Simulation summary

| compound | space group | system | theory | remark | result | expt. |
|---|---|---|---|---|---|---|
| SrBi2HfO6 | R3 | at 3 GPa | hybrid DFT (HSE06) | - | cell length a 5.969 Å; lattice parameter c 14.83 Å; ρ_calc 8.495 g cm⁻³; nearest-neighbor distance averaged over all atoms 2.158 Å; smallest first-neighbour distance of oxygen 2.041 Å; distance from oxygen to the furthest atom in its first coordination sphere 2.408 Å | - |
| CsRb3Sr2Ca2As4 | Fmm2, no. 42 | pressurized to 1.5 GPa | r2SCAN0 | - | calculated minimum direct band gap 3.037 eV | - |
| Na2CaSnSTe3 | Cm | +3% biaxial strain in the (100) plane, other dimensions held | DFT (r2SCAN) | - | lowest optical phonon frequency at Γ (imaginary shown as negative) 37.41 1/cm; ε_∞ (isotropic average) 4.399; isotropically averaged refractive index n(λ → ∞) 2.097 | - |
| CaZrTiPt2 | I-4m2, no. 119 | - | PET-OMAD-S (machine-learned potential) | - | formation enthalpy -0.76 eV/atom | - |
| La2AgIn3 | P3m1, no. 156 | pressurized to 6 GPa | WC | - | DOS within ~0.2 eV of E_F 0.459 states/eV per atom | - |
| MgTiGa2 | P4/mmm, no. 123 | -0.8% axial strain in the [001] direction | hybrid DFT (HSE06) | - | DOS within ~0.2 eV of E_F 0.276 states/eV per atom; mean carrier speed at the Fermi energy 6.926 10⁵ m/s; elastic strain energy 0.418 meV per atom; applied uniaxial stress (σ > 0 for tension) -1.160 GPa | - |
| P | Amm2 | +1% biaxial strain in the (001) plane | HSE06+D3(BJ) | - | calculated minimum direct band gap 1.858 eV | unstrained P (black phosphorus, Cmce): band gap 0.3 eV (bulk) |
| Hg2Zn3STe4 | R3m, no. 160 | - | Stillinger-Weber (force field) | without LO-TO splitting | ω_max(Γ) 390 1/cm | - |
| HgBe4S5 | I-4m2 | - | GAM | - | calculated band gap E_g 2.47 eV | - |
| YIn4N5 | I-4m2, no. 119 | - | r2SCAN-L | doubtful: the gap is so narrow that the bands may be crossed or inverted | calculated minimum direct band gap 0.312 eV | - |
| TiMo5Sb2 | P-4m2, no. 115 | - | r2SCAN+SOC | - | DOS within ~0.2 eV of E_F 0.533 states/eV per atom | - |
| Mg4Cu3AgAl4 | P2/m, no. 10 | - | r2SCAN+rVV10 | - | DOS within ~0.4 eV of E_F 0.239 states/eV per atom; formation energy referenced to the Imma phases of MgCuAl and MgAgAl 5.462 meV per atom | - |
| Co3Ge | Pm-3m, no. 221 | - | WC | - | DOS within ~0.2 eV of E_F 1.683 states/eV per atom; mean carrier speed at the Fermi energy 1.355 10⁵ m/s; spin polarization P close to the Fermi level -75.91 %; maximum spin magnetic moment on a single atom 1.082 μ_B | - |
| Ba2La2O2S3 | C2/m, no. 12 | - | DFT (r2SCAN) | - | atomic volume 26.1 Å³ per atom | - |
| HfVW | P4/nmm, no. 129 | - | DFT (PBEsol) | - | atomic volume 16.5 Å³ per atom | - |
| Ti3Zn2Sn | P4/mmm, no. 123 | - | hybrid DFT (HSE06) | - | atomic volume 16.6 Å³ per atom | - |